{"formula": "orthorhombic AlZn2Ir2NiTi3", "sg": "Amm2", "xc": "r2SCAN", "C11 [GPa]": 234, "C12 [GPa]": 125, "C13 [GPa]": 128, "C22 [GPa]": 286, "C23 [GPa]": 144, "C33 [GPa]": 284}
{"formula": "Ti3GaN", "sg": "P4/mbm", "xc": "r2SCAN", "Drude plasma frequency [eV]": 2.39, "rms band velocity at the Fermi level [×10⁵ m/s]": 2.32, "bulk resistivity × electron mean free path [×10⁻¹⁶ Ω m²]": 21.5, "minimum plasma energy ħω_p [eV]": 2.23, "ωp,max [eV]": 2.66, "ρλ product along the best axis [×10⁻¹⁶ Ω m²]": 18.7}
{"formula": "monoclinic NbTiO4", "sg": "P21/c", "xc": "r2SCAN+U", "valence-band hole effective mass at an angle of 2° to c [m₀]": 4.0, "b-axis hole mass mh,b [m₀]": 4.1}
{"formula": "orthorhombic CuMg3Y", "sg": "Cmmm", "xc": "r2SCAN", "bulk modulus B [GPa]": 52}